We ran DFT-HSE06 on orthorhombic ordered Cs0.5Rb0.5LiCdTe2 (C222) and found that its density is 4.757 g/cm³, its mean distance to the nearest neighbour is 3.082 Å, its lattice constant a is 6.560 Å, its lattice constant b is 15.70 Å, its lattice constant c is 6.558 Å and its mean distance from Cs to its 8 nearest neighbours is 3.978 Å.
When hexagonal PbCuHo (P63mc) is calculated with MACE-MPA-0 (machine-learned potential), the energy of formation is -0.39 eV per atom.
We ran PBEsol+D3(BJ) on the (110) surface of La2OSe2 (Cmc21) (8.0 Å film) and found that its ionization potential is 4.76 eV.
We ran DFT-PBEsol on monoclinic GaAl2Li3O6 (Cm) and found that its volume is 10.3 Å³ per atom.
We ran DFT-PBEsol on Hg substituting for Al (next to 6 Al and 6 Co) in Co3CuAl3 (R3m) (16.7% Hg) (remark: doubtful: the result may have an error that comes from the set-up or the analysis) and found that its net spin moment of the cell is 7.295 μB.
We ran DFT-PBEsol on a neutral oxygen vacancy defect (Vac_O) in monoclinic UCs2O2Cl4 (C2/m) (36-atom supercell, referenced to the pure elements) and found that its defect formation energy is 4.59 eV.
We ran r2SCAN+rVV10 on a (11-20)-oriented surface of rhombohedral CuNi2Co (R-3m) (film 3.7 angstroms in thickness) and found that its work function is 4.29 eV.
We ran MACE-MPA-0 (machine-learned potential) on CdHg3Se2Te2 (R3m) and found that its elastic constant C44 is 11.91 GPa, its Poisson's ratio (Hill average) is 0.336, its longitudinal speed of sound in a polycrystal is 2.846 km/s, its transverse speed of sound in a polycrystal is 1.416 km/s and its elastic Debye temperature is 146.2 K.
When Co2Cu2Ni (C2/m) is calculated with PET-OMat-S (machine-learned potential), the volume is 11.2 Å³ per atom.
We ran HSE12 on a (10-10)-oriented surface of hexagonal WTaGe (P-62m) (film 18.3 angstroms in thickness) and found that its work function is 4.65 eV.
We ran DFT-HSE06 on a cadmium dopant on a zinc site (Cd_Zn) in rhombohedral TiZnF6 (R-3) (1-in-4 replacement) and found that its calculated widest gap near the Fermi level is 6.764 eV and its calculated gap between filled and empty levels is 6.764 eV.
We ran DFT-r2SCAN on a (100)-oriented surface of D023 Al3Zr (film 6.0 angstroms in thickness) and found that its surface energy is 1.84 J/m².
When the (110) surface of Ti3GaC (C2/m) (5.9 Å film) is calculated with DFT-r2SCAN, the surface energy is 2.51 J/m².
When a (11-20)-oriented surface of trigonal BiMnCsCl6 (P312) (film 3.4 angstroms in thickness) is calculated with DFT-HSE06, the electron affinity is 3.65 eV.
We ran MS-B86bl on a (001)-oriented surface of orthorhombic PdTiP (Pnma) (film 14.6 angstroms in thickness) (remark: doubtful: it includes the strain energy of another functional's geometry) and found that its surface energy is 1.67 J/m².
When Ag substituting for Au (6-fold site) in Au7CuIn2Sb2 (Fmmm) (1 in 14) is calculated with DFT (LDA), the density of states within about 0.4 eV of the Fermi level is 0.381 states/eV per atom.
When an iron dopant on a nickel site (Fe_Ni) in monoclinic NiPd3 (C2/m) (1-in-8 replacement) is calculated with DFT-r2SCAN, the density of states within about 0.4 eV of the Fermi level is 0.983 states/eV per atom, the spin polarisation near the Fermi level is -48.21 %, the net spin moment of the cell is 19.11 μB and the largest spin moment on one atom is 3.577 μB.
When monoclinic In6NSb2PAs2 (Cm) is calculated with PET-MAD-S 1.6 (machine-learned potential), the volume is 27.3 Å³ per atom.
When a neutral iridium-on-manganese antisite defect (Ir_Mn) in hexagonal IrMn3Nb2 (P63/mmc) (36-atom supercell, referenced to the pure elements) is calculated with DFT-HSE06 (remark: doubtful: it includes the strain energy of another functional's geometry), the defect formation energy is -2.64 eV.
We ran r2SCAN+SOC on a (100)-oriented surface of monoclinic Pd2Pt8Rh (C2/m) (film 6.8 angstroms in thickness) and found that its work function is 4.99 eV.
When a (100)-cut slab of TlHgCl (thickness ≈ 9 Å, indices referred to the ordered cell, I substituted for the outermost Cl) is calculated with DFT (LDA), the ionization potential is 5.40 eV.
We ran DFT-r2SCAN on a (11-20)-oriented surface of rhombohedral ordered Zr0.5Ti0.5NiGe (R3m) (film 4.0 angstroms in thickness) and found that its ionization potential is 4.04 eV.
We ran PBEsol+DMFT on a (100) film of CuAl8 (about 8 Å thick ({110} on the underlying cubic axes), with Ti for the outermost Al) and found that its largest lasting moment of a d shell in the paramagnet is 0.572 μB, its largest instantaneous moment of a d shell is 1.807 μB and its mass enhancement of the quasiparticles is 1.301.
We ran DFT-PBEsol on Pt substituting for Cu (site 1 of 2) in Ti8MnCu3 (P4/mmm) (1 in 12) and found that its substitution energy is -1.72 eV.